{"formula": "Hf₃Ru₂Ni intermetallic", "sg": "P4/mmm", "xc": "PBEsol", "remark": "without LO-TO splitting", "maximum zone-center phonon frequency (no LO-TO splitting) [cm-1]": 200}
{"formula": "Zn2Y2Cu2As3P", "sg": "Cm", "case": "-1% biaxial strain in the (001) plane", "xc": "PBEsol", "remark": "without LO-TO splitting", "maximum zone-center phonon frequency (no LO-TO splitting) [cm-1]": 295}